{"formula": "a free-standing (-111) film of 6 cation layers cut from monoclinic (P21/c) ZrO2", "case": "bare, doped with 1 Si for Zr per 44 Å² cell, dopants in the middle layers", "xc": "PBEsol on r2SCAN+rVV10 geometries", "remark": "not checked against measurements", "dissolution energy of SiO2 (α-cristobalite) with formation of monoclinic ZrO2 [eV per Si]": 1.995, "vacuum-level step change abs(ΔE_vac(doped) − ΔE_vac(undoped)) [eV]": 0.40}